{"compound": "rutile (TiO2)", "system": "Os substituting for Ti, charge +1, spin 3/2, about D2h symmetry", "method": "DD-PBE0 on HSE06 geometries", "total net spin on oxygen atoms [electrons]": 0.91, "total net spin on osmium atoms [electrons]": 1.93, "total net spin on titanium atoms [electrons]": 0.16}